At the r2SCAN+rVV10//rev-vdW-DF2 level, an adlayer of MeCp on Hf/N-terminated HfN(100) (surface cell area 1.03 nm²) (remark: not checked against measurements; the program warned about an electronic state) shows a mean formation energy per adsorbate (2.9 per nm², against CH4(g) and H2(g)) of 5.34 eV and a mean formation energy per adsorbate (3.9 per nm², against CH4(g) and H2(g)) of 5.59 eV.

According to optB88-vdW//rev-vdW-DF2, CH3O/Ir(111) (surface cell area 1.03 nm²) has a mean formation energy per adsorbate (1.0 per nm², against CH4(g), H2O(g) and H2(g)) of 1.07 eV, a mean formation energy per adsorbate (2.9 per nm², against CH4(g), H2O(g) and H2(g)) of 1.03 eV, a mean formation energy per adsorbate (4.8 per nm², against CH4(g), H2O(g) and H2(g)) of 1.03 eV, a mean formation energy per adsorbate (5.8 per nm², against CH4(g), H2O(g) and H2(g)) of 1.03 eV, a mean formation energy per adsorbate (6.8 per nm², against CH4(g), H2O(g) and H2(g)) of 1.02 eV and a mean formation energy per adsorbate (7.8 per nm², against CH4(g), H2O(g) and H2(g)) of 1.08 eV.

At the r2SCAN+rVV10//rev-vdW-DF2 level, SiCl/Ru(0001) (surface cell area 1.02 nm²) (remark: at best metastable in rev-vdW-DF2) shows a mean formation energy per adsorbate (12.8 per nm², against SiH4(g), HCl(g) and H2(g)) of -1.89 eV.

At the RPBE//rev-vdW-DF2 level, an adlayer of WCp on W(110) (surface cell area 1.78 nm²) (remark: not checked against measurements; at best metastable in rev-vdW-DF2) shows a mean formation energy per adsorbate (4.5 per nm², against W(s), CH4(g) and H2(g)) of 6.99 eV.

According to optB88-vdW//rev-vdW-DF2, an adlayer of (CH3)3CN on Si-terminated NbSi2(10-12) (2.05 nm² cell) (remark: not checked against measurements; lies above a mixture of thinner and denser layers in rev-vdW-DF2) has a mean formation energy per adsorbate (3.4 per nm², against CH4(g), NH3(g) and H2(g)) of 1.88 eV.

According to RPBE//rev-vdW-DF2, NH2 adlayer/C49-TiSi2(021) (Si-terminated, a < c < b) (surface cell area 1.36 nm²) (remark: not checked against measurements; the surface itself rearranges) has a mean formation energy per adsorbate (11.1 per nm², against NH3(g) and H2(g)) of -0.16 eV, a mean formation energy per adsorbate (11.8 per nm², against NH3(g) and H2(g)) of -0.08 eV, a mean formation energy per adsorbate (12.5 per nm², against NH3(g) and H2(g)) of 0.02 eV and a mean formation energy per adsorbate (14.7 per nm², against NH3(g) and H2(g)) of 0.23 eV.

According to RPBE//rev-vdW-DF2, Cp-covered Ni/Si-terminated NiSi(111) (surface cell area 1.16 nm²) (remark: not checked against measurements; the surface itself rearranges) has a mean formation energy per adsorbate (3.5 per nm², against CH4(g) and H2(g)) of 6.64 eV and a mean formation energy per adsorbate (4.3 per nm², against CH4(g) and H2(g)) of 6.97 eV.

At the r2SCAN+rVV10//rev-vdW-DF2 level, atomic F overlayer on the Co-Si co-terminated (100) face of CoSi (surface cell area 1.17 nm²) (remark: not checked against measurements; the surface itself rearranges; at best metastable in rev-vdW-DF2; the energy of spin polarization is rev-vdW-DF2's; the slab's lower magnetic state isn't used) shows a mean formation energy per adsorbate (7.7 per nm², against F2(g)) of -3.69 eV.